P63mc AlN(0001)A on P-3m1 MgCl2(0001) / r2SCAN+rVV10 / shortest distance across 3.09 Å
Fm-3m HfO2(110) on Fm-3m ZrO2(110), fit 2 / r2SCAN+rVV10 with HSE06 band edges / valence offset (film less substrate) 0.0988 eV / conduction offset (film less substrate) 0.536 eV
P-3m1 HfTe2(0001) grown on F-43m AlAs(111)A, lattice match 2 / r2SCAN+rVV10 / shortest distance across 2.83 Å / interface dipole 0.118 eV
hexagonal Zr2WRe3 (P63/mmc, #194) / DFT-r2SCAN / shear modulus 69 GPa / Young's modulus 190 GPa
P-3m1 SnSe2(0001) on top of P4/nmm SrTiN2(001) / r2SCAN+rVV10 with HSE06 band edges / valence offset (film less substrate) -0.624 eV / conduction offset (film less substrate) -1.27 eV
P-6m2 NbN(10-11) on Pmc21 AlGaN2(010) [wurtzite (10-10)] / r2SCAN+rVV10 with HSE06 band edges (remark: this method failed a lab check: a barrier's change between two metals on one substrate) / electron barrier 1.71 eV / hole barrier 2.68 eV
P63/mmc Ru(10-10) on P-6m2 TaN(10-10) / r2SCAN+rVV10 / work of separation 3.15 J/m² / shortest distance across 2.09 Å / contact potential -0.614 eV
Pnma PrScO3(100) on top of Pnma YScO3(001) / r2SCAN+rVV10 with HSE06 band edges (remark: 4f levels left out) / valence offset (film less substrate) -0.322 eV / conduction offset (film less substrate) -0.559 eV